DFT results

PET-OMAD-S (machine-learned potential) predicts that Ba3Sr2Ca (space group Cmmm) has a V/N of 53 A^3/atom.